DFT results

[HSE06+D3] MoCl6 (P-31m), at 1 GPa: min. optical phonon freq. at Γ (imag. as negative) = 64.59 1/cm
[DFT-LDA] Al₃P₂Bi (P4̄m2, No. 115), constrained to the Al₃P₂Sb lattice (remark: doubtful: the gap is so narrow that the bands may be crossed or inverted): computed band gap Eg = 0.10 eV